Simulation summary

| compound | case | theory | result |
|---|---|---|---|
| aqueous [In(C₂H₆O₇P₂)(H₂O)₄]⁺ ion | octahedral, singlet, ligand bound by 2 phosphoryl O, protonated at alcohol O and phosphoryl O ×2; ligand, in any protonation state: 1-hydroxyethane-1,1-diphosphonate | ωB97M-V/SMD//B3LYP-D4 with no outer waters | HOMO energy -10.047 eV; LUMO energy (may be a diffuse state) 0.059 eV; continuum solvation energy -474.5 kJ/mol; dipole moment (about the center of mass) 23.86 D |
| [LaF₄(H₂O)₃]⁻(aq) | distorted pentagonal bipyramidal, singlet | ωB97M-V/SMD//B3LYP-D4 with no outer waters | HOMO energy -11.437 eV; LUMO energy (may be a diffuse state) 0.513 eV; continuum solvation energy -324.0 kJ/mol; dipole moment (about the center of mass) 4.35 D |
| [Ti(C₆H₄NO₂)(OH)₃(H₂O)] dissolved in water | distorted octahedral, singlet, ligand bound by 1 carboxyl O and 1 ring N; ligand, in any protonation state: picolinate | ωB97M-V/SMD//B3LYP-D4 with no outer waters | HOMO energy -10.057 eV; LUMO energy (may be a diffuse state) -0.038 eV; continuum solvation energy -129.6 kJ/mol; dipole moment 13.46 D |
| aqueous [TiO(C2H5NO2)(H2O)4]²⁺ | distorted octahedral, singlet, ligand bound by 1 carboxyl O, protonated at amine N; ligand, in any protonation state: glycinate | ωB97M-V/SMD//B3LYP-D4 with no outer waters | HOMO energy -10.904 eV; LUMO energy (may be a diffuse state) 0.135 eV; continuum solvation energy -1004.1 kJ/mol; dipole moment (about the center of mass) 21.72 D |
| aqueous [FeF2(H2O)4]⁺ | octahedral, sextet | ωB97M-V/SMD//B3LYP-D4 with no outer waters | HOMO energy -11.803 eV; LUMO energy (may be a diffuse state) -1.320 eV; continuum solvation energy -416.7 kJ/mol; dipole moment (about the center of mass) 15.43 D |
| aqueous [Sr(H3SiO4)(H2O)6]⁺ | distorted dodecahedral, singlet, ligand bound by 1 O and 1 OH, protonated at O ×2 and coordinated O; ligand, in any protonation state: silicate | ωB97M-V/SMD//B3LYP-D4 with no outer waters | HOMO energy -10.392 eV; LUMO energy (may be a diffuse state) 0.285 eV; continuum solvation energy -408.4 kJ/mol; dipole moment (about the center of mass) 20.32 D |
| [Ce(H₂PO₄)(OH)(H₂O)₆]2+ cation in aqueous media | dodecahedral, singlet, ligand bound by 1 phosphoryl O, protonated at phosphoryl O ×2; ligand, in any protonation state: phosphate | ωB97M-V/SMD//B3LYP-D4 with no outer waters | HOMO energy -11.109 eV; LUMO energy (may be a diffuse state) -2.115 eV; continuum solvation energy -1125.8 kJ/mol; dipole moment (about the center of mass) 27.50 D |
| [Cu(CN)(H₂O)₃] dissolved in water | roughly tetrahedral, singlet, ligand bound by 1 C; ligand, in any protonation state: cyanide | ωB97M-V/SMD//B3LYP-D4 with no outer waters | HOMO energy -8.809 eV; LUMO energy (may be a diffuse state) 0.707 eV; continuum solvation energy -129.2 kJ/mol; dipole moment 12.92 D |